- pristine GaN(10-10) after adsorption of 3.0 HCl/nm², periodic surface cell, 0.99 nm² in area: r²SCAN+rVV10 (remark: from a provisional projection) mean Cl-Ga ICOHP (added Cl bonded to 1 Ga) -6.92 eV, mean Cl-Ga bond order ICOBI (added Cl bonded to 1 Ga) 0.86
- GaAs (110) surface, bare before adsorption, with 1.5 × 10¹⁴ Cl atoms/cm² adsorbed, periodic surface cell, 1.35 nm² in area: r²SCAN+rVV10 (remark: from a provisional projection) mean Cl-Ga ICOHP (added Cl bonded to 1 Ga) -6.48 eV, mean Cl-Ga bond order ICOBI (added Cl bonded to 1 Ga) 0.88